{"compound": "Co₅Pt₂Pd", "space_group": "R3m, #160", "method": "PET-OMat-S (machine-learned potential)", "Voigt–Reuss–Hill shear modulus [GPa]": 95.01, "Young's modulus (Voigt–Reuss–Hill average) [GPa]": 244.6, "elastic modulus C11 [GPa]": 355.9, "elastic modulus C12 [GPa]": 137.2, "elastic modulus C13 [GPa]": 99.71, "elastic modulus C33 [GPa]": 341.6}
{"compound": "V₂WSi₃Ge₃", "space_group": "C2, #5", "method": "MACE-MPA-0 (machine-learned potential)", "Voigt–Reuss–Hill shear modulus [GPa]": 134.3, "Young's modulus (Voigt–Reuss–Hill average) [GPa]": 329.4, "highest Γ-point phonon frequency of the simulation cell [cm⁻¹]": 350.4, "ΔH_mix relative to V₂WSi₆ (C222) and V₂WGe₆ (C222) [meV per atom]": 28.77, "Hill-averaged Poisson ratio": 0.226, "isotropic aggregate VP [km s⁻¹]": 6.942}